DFT results

Calculations on monoclinic aluminum orthoniobate (C2/m) with MS-PBEl (remark: doubtful: it includes the strain energy of another functional's geometry) yield a formation energy of -2.83 eV/atom. With DFT-PBEsol, we obtain for Cu7Pd (Fm-3m) a formation energy of -0.04 eV/atom.